{"compound": "monoclinic hafnium oxide", "space_group": "P21/c, #14", "system": "F–Sc complex (F_O–Sc_Hf), charge 0, on the O site with 3 Hf at 2.04 to 2.14 Å, atom: F with 2 Hf at 2.13 to 2.25 Å, 1 Sc at 2.19 Å and 4 O at 2.52 to 2.76 Å, part of the defect", "method": "HSE06 ΔSCF on r²SCAN geometries", "remark": "such values missed their lab check, which had only other elements", "core-level F 1s binding-energy shift (relative to F on O's site at charge +1) [eV]": -0.52}
{"compound": "clean m-ZrO2(-111)", "system": "F atom (bonded to C, and to Zr of the surface; one of 2 alike) of intact adsorbed octafluorocyclobutane, at a coverage of 0.75/nm²", "method": "PBEsol ΔSCF on r²SCAN+rVV10 geometries", "remark": "not checked against measurements", "core-level F 1s binding-energy shift (relative to F bonded to C in gaseous C4F8) [eV]": -0.68}
{"compound": "NH2- and H-passivated Si(100)-2×1 (one of each per dimer, NH2 lining one side of the row and H the other)", "system": "F atom (bonded to Si; 0.1 Å above the adsorbate-free surface's top heavy atom; one of 3 alike) of intact adsorbed SiF4, at a coverage of 0.85/nm²", "method": "HSE06 ΔSCF on r²SCAN+rVV10 geometries", "remark": "not checked against measurements", "core-level F 1s binding-energy shift (relative to F bonded to Si in gaseous SiF4) [eV]": -3.86}
{"compound": "fluorinated wurtzite ZnO(10-10), with 11.9 F per nm²", "system": "F atom (bonded to 2 Zn of the surface) of reacted ClF3 (split into ClF2 (on O and Zn) and F (on Zn)), coverage 0.75 per nm²", "method": "PBEsol ΔSCF on r²SCAN+rVV10 geometries", "remark": "not checked against measurements; the surface is metastable, as it has a lower form; other products may be lower", "core-level F 1s binding-energy shift (relative to F bonded to Cl in gaseous ClF3, a mean over 3 such atoms) [eV]": -2.00}
{"compound": "adsorbate-free Cu (100) facet", "system": "F atom (bonded to C; one of 6 alike) of intact adsorbed hexafluoroacetylacetone (enol), at a coverage of 0.99/nm²", "method": "PBEsol ΔSCF on r²SCAN+rVV10 geometries", "remark": "not checked against measurements", "core-level F 1s binding-energy shift (relative to F bonded to C in gaseous Hhfac, a mean over 6 such atoms, after adding the adsorbate-free surface's work function) [eV]": -2.60}
{"compound": "clean (101)-oriented anatase-type TiO2 surface", "system": "F atom (bonded to C; one of 3 alike) of intact adsorbed CF3COOH, at a coverage of 0.86/nm²", "method": "HSE06 ΔSCF on r²SCAN+rVV10 geometries", "remark": "not checked against measurements", "core-level F 1s binding-energy shift (relative to F bonded to C in gaseous CF3COOH) [eV]": -0.85}
{"compound": "clean h-La2O3(0001) surface", "system": "F atom (bonded to Mo, and to La of the surface) of intact adsorbed MoF6, at a coverage of 0.83/nm²", "method": "r²SCAN ΔSCF on r²SCAN+rVV10 geometries", "remark": "not checked against measurements; partly dissociated, with a bond stretched by over 18%; at best metastable, as a reacted form is lower; a bond of the surface opens; a little less sure, as it converged slowly", "core-level F 1s binding-energy shift (relative to F bonded to Mo in gaseous MoF6) [eV]": -3.93, "final-state (screening) part of the F 1s shift (relative to F bonded to Mo in gaseous MoF6) [eV]": -1.18}